Al6BAs7 in No. 160, lattice parameters set to Al6BP7 values by r²SCAN -> hole eff. mass (directional harmonic avg.) 0.297 m₀
HfZrTiO6 in No. 156 by r²SCAN+rVV10 -> calculated band gap 2.25 eV
V5Au7 in No. 12 by PET-OMat-S (machine-learned potential) -> G_VRH 53.78 GPa, Young's modulus (Voigt–Reuss–Hill average) 142.7 GPa, Poisson's ratio νH in the Hill approximation 0.326, isotropic aggregate VP 3.845 km/s, transverse acoustic velocity vT in polycrystalline form 1.953 km/s, Debye temperature from elastic constants 258.4 K
Ge3Sn3Si2 in No. 8, +1.5% (001) biaxial strain by HSE -> mean atomic volume 26.6 A^3/atom
GdYIn2Al4 in No. 123 by GGA-PBEsol -> mean atomic volume 20.5 A^3/atom
Cd2HgS2Se in No. 44 by vdW-DF (remark: doubtful: the gap is so narrow that the bands may be inverted) -> electron effective mass m* 0.04 m₀
KInP2S7 in C2, at 0.5 GPa by evGW@r²SCAN -> calculated lowest direct bandgap 4.164 eV
MgHg2S3 in No. 9 by DFT-LDA -> hole eff. mass (directional harmonic avg.) 0.255 m₀